DFT results

HSE06 on r²SCAN+rVV10 geometries predicts that t-ZrO2:La (P42/nmc) with 6.25% La on the cation sublattice and 1.56% charge-compensating V_O on the O sublattice (clamped to the polar phase's (001) plane at -1% biaxial strain, in its own lowest orientation, one quasi-random Zr30La2O63 cell) (remark: not checked against measurements) has a highest filled level relative to the polar Pca21 film's (aligned at the anions) of -0.05 eV and a lowest empty level relative to the polar Pca21 film's (aligned at the anions) of 0.49 eV.